DFT results

Calculations on Zr(C6H5O)(OH)(H2O)6²⁺ (aq) (dodecahedral, singlet, ligand bound by 1 phenolic O; ligand, in any protonation state: phenolate) with B3LYP-D4/C-PCM with 12 explicit outer waters yield a mean bond length from Zr to the ligand's phenolic O of 2.043 Å, a mean bond length from Zr to hydroxide of 2.059 Å, a mean bond length from Zr to water of 2.308 Å, a number of hydrogen bonds donated to the outer waters of 11 and a number of hydrogen bonds accepted from the outer waters of 3.